Simulation summary

Within PBEsol+D3, the (11-20) surface plane of BaCu2Se2 (P-3m1) (4.2 Å film) is found to have an IP of 3.41 eV.

Within SOGGA, a free-standing 2D crystal of uranyl fluoride is found to have an IP of 8.77 eV.

The (11-20) surface plane of MgPbSnSe3 (P3m1) (6.2 Å film) was studied in DFT (r2SCAN), where its IP equals 4.67 eV.

Within rev-vdW-DF2, the (11-20) surface of Ca2Au2PSb (P3m1) (6.7 Å film) is found to have an IP of 4.59 eV.

The (11-20) surface plane of LiLuTe2 (R-3m) (10.5 Å film) was studied in vdW-DF2, where its IP equals 4.79 eV.

A sheet of Pt2S3Se was studied in MS-PBEl (remark: doubtful), where its IP equals 6.34 eV.

The (100) surface plane of SrAg2Te2 (I4/mmm) (8.4 Å film) was studied in HLE17, where its IP equals 5.15 eV.

Within DFT-LDA, a free-standing 2D crystal of TiSnSe4 (P2/c) (2 layers) is found to have an IP of 5.94 eV.

Within DFT (r2SCAN), the (100) surface of Ag2SiSe3 (Cmc21) (12.0 Å film) is found to have an IP of 5.67 eV.

A thin (100)-oriented layer of HfZrSn2S8 (about 12 Å thick) was studied in DFT (r2SCAN), where its IP equals 6.22 eV.

Within HISS, the (010) surface plane of HgZnSe2 (Cm) (10.3 Å film) is found to have an IP of 6.30 eV.

Within DFT (PBEsol), the (100) surface plane of Zn2VO4 (C2/m) (5.1 Å film) is found to have an IP of 4.23 eV.

A free-standing 2D crystal of Sr2SeBr2 (R-3m) (2 layers) was studied in HSE12, where its IP equals 7.58 eV.

The (010) surface of AuSbS2 (P-1) (11.6 Å film) was studied in DFT (PBEsol), where its IP equals 5.24 eV.

The (101) surface of BaAl2Te4 (P4/nbm) (13.1 Å film) was studied in hybrid DFT (HSE06), where its IP equals 5.84 eV.

Within MVS, the (100) surface plane of Pb3Sn2Se2Te3 (C2/m) (12.8 Å film) is found to have an IP of 4.40 eV.